Crystal	Space group	Case	Theory	Mean nearest-neighbour (NN) spacing [Å]	Distance between the top and bottom atomic planes of the slab [Å]	Separation of the closest pair of atoms [Å]
sudburyite (PdSb)	P63/mmc	(11-20) surface plane, t_film = 6.1 Å	DFT (LDA)	2.631	4.043	2.592